Calculated properties

At the GGA-PBEsol level, tetragonal Ca₂ZrSiO₆ in P4/mmm, tetragonal (1 + 1 superlattice) shows a mean electronic relative permittivity of 4.339, a long-wavelength refractive index (mean over directions) of 2.083 and a birefringence (extraordinary less ordinary index) of -0.067.
According to GGA-PBEsol, tetragonal KAgBr₂ in P4/mmm, tetragonal (1 + 1 superlattice) has a mean electronic relative permittivity of 4.398 and a long-wavelength refractive index (mean over directions) of 2.097.
According to GGA-PBEsol, rhombohedral Ag₂AlGaO₄ in R3̄m, rhombohedral (1 + 1 superlattice) has a mean electronic relative permittivity of 6.180 and a long-wavelength refractive index (mean over directions) of 2.486.
At the GGA-PBEsol level, CsRbCaMgSb2 in Pmm2 (1 + 1 superlattice) (remark: doubtful) shows a mean electronic relative permittivity of 7.134 and a long-wavelength refractive index (mean over directions) of 2.671.